HSE06 gives the O–Zn complex (O$_\text{P}$–Zn$_\text{Ga}$) in zinc-blende gallium monophosphide (charge -1, spin 1/2, about Cs symmetry, nucleus: P with 4 Ga at 2.36 to 2.37 Å, 6.0 Å from the atom with the most spin, mean of 2 alike) (remark: this charge is never the stable one) a spin-up minus spin-down electron count in the atom's Voronoi cell of 0.018 electrons, an integrated s spin density inside the atomic PAW sphere of 0.003 electrons and an integrated p spin density inside the atomic PAW sphere of 0.008 electrons.